* solid Zn4(OCH2tBu)4(Et)4, molecular crystal in the P42/n structure, primitive cell of 2 formula units: rev-vdW-DF2 average Zn–C bond length 1.965 Å, average Zn–O bond length 2.099 Å, closest intermolecular H···H contact 2.15 Å, shortest intermolecular d(C···H) 2.95 Å, closest intermolecular C···C contact 3.80 Å
* solid Zn(tmeda)(C4H7)2 (C4H7 has SMILES [CH-]=C(C)C), molecular crystal in the P21/c structure, primitive cell of 4 formula units: rev-vdW-DF2 average Zn–C bond length 1.970 Å, average Zn–N bond length 2.337 Å, closest intermolecular C···C contact 3.35 Å, closest intermolecular H···H contact 2.28 Å, shortest intermolecular d(C···H) 2.86 Å, shortest intermolecular d(Zn···C) 4.24 Å